Formula	System	Theory	Remark	Result
Ru (0001), bare	bis(ethylcyclopentadienyl)ruthenium adsorbed on a full inhibitor layer of HCOOH (bound by HCOOH → CHO2* + ½ H2; 7.6 per nm²), less one molecule per cell,, 1.57 nm² cell	transition-state theory on r2SCAN+rVV10	not checked against measurements; with estimated vibrations	Arrhenius activation energy of molecular desorption (250 °C) 0.78 eV; log10 of the prefactor of molecular desorption in s⁻¹ (250 °C) 18.2; log10 of the rate constant of molecular desorption in s⁻¹ (150 °C) 8.9; log10 of the rate constant of molecular desorption in s⁻¹ (250 °C) 10.7; log10 of the rate constant of molecular desorption in s⁻¹ (350 °C) 11.9
amorphous HfO2 with 6.7 OH per nm²	HfCl4 adsorbed on a full inhibitor layer of butylphosphonic acid (bound by BuPO3H2 + OH* → PC4H10O3* + H2O; 3.3 per nm²), 1.19 nm² cell	transition-state theory on rev-vdW-DF2//r2SCAN+rVV10	not checked against measurements; it binds more strongly between the inhibitors; one patch of a glass that a learned potential made; rates may be too high at low temperature; with estimated vibrations	Arrhenius activation energy of molecular desorption (250 °C) 0.88 eV; log10 of the rate constant of molecular desorption in s⁻¹ (150 °C) 7.0; log10 of the rate constant of molecular desorption in s⁻¹ (250 °C) 9.0; log10 of the rate constant of molecular desorption in s⁻¹ (350 °C) 10.4
amorphous Si3N4 film surface with NH2 and NH site densities of 4.3 and 4.3 nm⁻², respectively	tricarbonyl(2,3-dimethylbutadiene)ruthenium adsorbed on a full inhibitor layer of acetic acid (bound by AcOH + NH2* → C2H3O2* + NH3; 4.3 per nm²), 1.16 nm² cell	transition-state theory on ωB97M-V//r2SCAN+rVV10	not checked against measurements; one patch of a glass that a learned potential made; the slab has a lower form; with estimated vibrations	Arrhenius activation energy of molecular desorption (250 °C) 0.69 eV; log10 of the rate constant of molecular desorption in s⁻¹ (150 °C) 10.3; log10 of the rate constant of molecular desorption in s⁻¹ (250 °C) 11.8; log10 of the rate constant of molecular desorption in s⁻¹ (350 °C) 12.9
non-crystalline SiO2 with 4.1 surface OH groups per square nanometer	CF3COOH adsorbed, 1.45 nm² cell	transition-state theory on r2SCAN+rVV10	not checked against measurements; one patch of a glass that a learned potential made; the slab has a lower form	Arrhenius activation energy of molecular desorption (250 °C) 0.93 eV; log10 of the prefactor of molecular desorption in s⁻¹ (250 °C) 17.8; log10 of the rate constant of molecular desorption in s⁻¹ (150 °C) 6.7; log10 of the rate constant of molecular desorption in s⁻¹ (250 °C) 8.9; log10 of the rate constant of molecular desorption in s⁻¹ (350 °C) 10.3; log10 of the rate constant of molecular desorption in s⁻¹ (450 °C) 11.3
W (110), bare	bis(ethylbenzene)molybdenum adsorbed on a full inhibitor layer of butanal (bound by butanal → C4H7O* + ½ H2; 4.0 per nm²), 1.48 nm² cell	transition-state theory on r2SCAN+rVV10	not checked against measurements; with estimated vibrations	Arrhenius activation energy of molecular desorption (250 °C) 0.69 eV; log10 of the prefactor of molecular desorption in s⁻¹ (250 °C) 18.4; log10 of the rate constant of molecular desorption in s⁻¹ (150 °C) 10.2; log10 of the rate constant of molecular desorption in s⁻¹ (250 °C) 11.8; log10 of the rate constant of molecular desorption in s⁻¹ (350 °C) 12.8
bare TiN(100) surface	tetrakis(dimethylamido)molybdenum adsorbed on a full inhibitor layer of bis(dimethylamino)dimethylsilane (bound by SiMe2(NMe2)2 → SiC4H12N* + C2H6N*; 1.1 per nm²), less one molecule per cell,, 1.78 nm² cell	transition-state theory on optB88-vdW//r2SCAN+rVV10	not checked against measurements; with estimated vibrations	Arrhenius activation energy of molecular desorption (250 °C) 2.90 eV; log10 of the rate constant of molecular desorption in s⁻¹ (150 °C) -10.8; log10 of the rate constant of molecular desorption in s⁻¹ (250 °C) -4.2; log10 of the rate constant of molecular desorption in s⁻¹ (350 °C) 0.3
non-crystalline Al2O3 with 7.2 surface OH groups per square nanometer	Mo(CO)6 adsorbed on a full inhibitor layer of isopropanol (bound by iPrOH + OH* → C3H7O* + H2O; 3.6 per nm²), less one molecule per cell,, 1.11 nm² cell	transition-state theory on optB88-vdW//r2SCAN+rVV10	not checked against measurements; one patch of a glass that a learned potential made; the slab has a lower form; with estimated vibrations	Arrhenius activation energy of molecular desorption (250 °C) 0.72 eV; log10 of the rate constant of molecular desorption in s⁻¹ (150 °C) 7.8; log10 of the rate constant of molecular desorption in s⁻¹ (250 °C) 9.4; log10 of the rate constant of molecular desorption in s⁻¹ (350 °C) 10.6
bare Mo(110)	(diethylamino)trimethylsilane adsorbed, 1.12 nm² cell	transition-state theory on optB88-vdW//r2SCAN+rVV10	not checked against measurements	Arrhenius activation energy of molecular desorption (250 °C) 1.01 eV; log10 of the rate constant of molecular desorption in s⁻¹ (150 °C) 6.9; log10 of the rate constant of molecular desorption in s⁻¹ (250 °C) 9.3; log10 of the rate constant of molecular desorption in s⁻¹ (350 °C) 10.8; log10 of the rate constant of molecular desorption in s⁻¹ (450 °C) 11.9
hydroxylated m-ZrO2(-111) slab carrying 4.5 bridging OH per nm²	butanal adsorbed, 1.33 nm² cell	transition-state theory on ωB97M-V//r2SCAN+rVV10	not checked against measurements; includes a rearrangement of the surface	Arrhenius activation energy of molecular desorption (250 °C) 1.11 eV; log10 of the rate constant of molecular desorption in s⁻¹ (150 °C) 4.8; log10 of the rate constant of molecular desorption in s⁻¹ (250 °C) 7.3; log10 of the rate constant of molecular desorption in s⁻¹ (350 °C) 9.0; log10 of the rate constant of molecular desorption in s⁻¹ (450 °C) 10.2
disordered RuO2 layer on Ru(0001), with 3.8 OH per nm² (a model of ruthenium's native oxide)	HfCl4 adsorbed, 1.57 nm² cell	transition-state theory on optB88-vdW//r2SCAN+rVV10	not checked against measurements; includes a change of the surface's moments; its electronic state is in doubt; one patch of a glass that a learned potential made	Arrhenius activation energy of molecular desorption (250 °C) 1.80 eV; log10 of the rate constant of molecular desorption in s⁻¹ (150 °C) -4.0; log10 of the rate constant of molecular desorption in s⁻¹ (250 °C) 0.1; log10 of the rate constant of molecular desorption in s⁻¹ (350 °C) 2.9; log10 of the rate constant of molecular desorption in s⁻¹ (450 °C) 4.8
bare Cu(111)	Hf(NO3)4 adsorbed on a full inhibitor layer of butanethiol (bound by BuSH → C4H9S* + ½ H2; 6.1 per nm²), less one molecule per cell,, 1.48 nm² cell	transition-state theory on optB88-vdW//r2SCAN+rVV10	not checked against measurements; the adsorbed precursor is ionized, so this holds only at about one per cell; with estimated vibrations	Arrhenius activation energy of molecular desorption (250 °C) 1.12 eV; log10 of the rate constant of molecular desorption in s⁻¹ (150 °C) 4.3; log10 of the rate constant of molecular desorption in s⁻¹ (250 °C) 6.8; log10 of the rate constant of molecular desorption in s⁻¹ (350 °C) 8.6